At the r2SCAN+rVV10 level, the SiH2I2/β-Si3N4(0001) adsorption system, bare surface (intact molecule, surface coverage 0.67 nm^-2) (remark: the surface is metastable, as it has a lower form; at best metastable, as a reacted form is lower in r2SCAN+rVV10) shows a min. d(I–Si), adsorbate I to surface Si of 2.69 angstrom, a largest change in d(I–Si) from the free to the adsorbed molecule of 0.077 angstrom and a largest change in d(Si–H) from the free to the adsorbed molecule of -0.003 angstrom.